Simulation summary

When Si2GeSn (Cm, monoclinic) is calculated with LAK, the mean density of states in a window of roughly ±0.2 eV centred on E_F is 0.332 states/eV per atom and the average v_F is 8.710 10⁵ m/s.

We ran HSE06 on GaAgZn2Sr (I4mm, tetragonal) and found that its mean density of states in a window of roughly ±0.2 eV centred on E_F is 0.432 states/eV per atom.

When Cr2YGeSi (I4mm, tetragonal) is calculated with PBEsol+SOC (remark: not the ground state), the mean density of states in a window of roughly ±0.2 eV centred on E_F is 0.896 states/eV per atom, the highest spin magnetic moment among all atomic sites is 0.587 μ_B and the largest magnitude of the atomic orbital moment μ_L is 0.004 μ_B.

We ran r²SCAN+rVV10 on TiTaHfAl5 (P4/mmm) and found that its mean density of states in a window of roughly ±0.2 eV centred on E_F is 0.383 states/eV per atom.

We ran PBEsol on MnP-type vanadium(II) sulfide (+2.25% shear strain between [001] and [100]) and found that its mean density of states in a window of roughly ±0.2 eV centred on E_F is 0.899 states/eV per atom, its elastic strain energy is 3.075 meV atom⁻¹ and its shear stress component is 3.351 GPa.

We ran optB88-vdW on BaWF6 (Fm-3m) (-2% uniaxial strain along [001]) (remark: doubtful: the average over energy may be far from the value at the Fermi level itself, and can even change the other way) and found that its mean density of states in a window of roughly ±0.2 eV centred on E_F is 1.931 states/eV per atom.

We ran r2SCAN on CuAl2Se4 (I-42m) and found that its mean density of states in a window of roughly ±0.2 eV centred on E_F is 0.574 states/eV per atom, its modulus of rigidity (Hill average) is 20.75 GPa, its Young's modulus (Voigt–Reuss–Hill average) is 53.72 GPa, its elastic stiffness coefficient c11 is 61.08 GPa, its elastic stiffness coefficient c12 is 44.62 GPa and its elastic stiffness coefficient c13 is 28.74 GPa.

We ran r2SCAN on BaCaMg (I4mm) and found that its mean density of states in a window of roughly ±0.2 eV centred on E_F is 1.045 states/eV per atom, its average v_F is 3.404 10⁵ m/s, its isotropically averaged Drude plasma energy is 3.138 eV, its intraband plasma energy for polarisation parallel to the basal plane is 3.170 eV, its free-carrier plasma energy in the c direction is 3.074 eV and its directionally averaged resistivity–mean free path product is 21.75 10⁻¹⁶ Ω m².

We ran HSE06 on PtTi5 (Cmmm, orthorhombic) and found that its mean density of states in a window of roughly ±0.2 eV centred on E_F is 0.769 states/eV per atom.

We ran r²SCAN+SOC on GaInTe (P3m1, trigonal) (-2% uniaxial strain along [0001]) and found that its mean density of states in a window of roughly ±0.2 eV centred on E_F is 0.295 states/eV per atom, its average v_F is 7.733 10⁵ m/s, its elastic strain energy is 1.033 meV atom⁻¹ and its uniaxial stress (tension positive) is -0.482 GPa.

When Ni5Ta (C2/m, monoclinic) is calculated with PBEsol, the mean density of states in a window of roughly ±0.2 eV centred on E_F is 0.802 states/eV per atom, the modulus of rigidity (Hill average) is 96.08 GPa, the Young's modulus (Voigt–Reuss–Hill average) is 254.2 GPa, the polycrystalline Poisson's ratio ν (Hill average) is 0.323, the longitudinal sound speed in the polycrystalline material is 5.645 km/s and the transverse elastic wave velocity in the polycrystal is 2.888 km/s.

We ran HSE06 on RbNaZnF6 (P312) (on the lattice of RbNaHgF6) (remark: doubtful: a missing or small moment may come from starting with too little spin, or none) and found that its mean density of states in a window of roughly ±0.2 eV centred on E_F is 1.212 states/eV per atom.

We ran r2SCAN on Al4Ga2La (Cmmm, orthorhombic) and found that its mean density of states in a window of roughly ±0.2 eV centred on E_F is 0.496 states/eV per atom.

When HgHfTe2 (R-3m, rhombohedral) is calculated with r2SCAN, the mean density of states in a window of roughly ±0.2 eV centred on E_F is 0.126 states/eV per atom.

We ran r2SCAN on CeAu2Cd (Fm-3m) and found that its mean density of states in a window of roughly ±0.2 eV centred on E_F is 2.186 states/eV per atom, its average v_F is 1.885 10⁵ m/s, its spin polarization around the Fermi energy is 62.64 % and its highest spin magnetic moment among all atomic sites is 0.642 μ_B.

We ran HSE06 on CuNiSn4 (R-3m) and found that its mean density of states in a window of roughly ±0.2 eV centred on E_F is 0.304 states/eV per atom.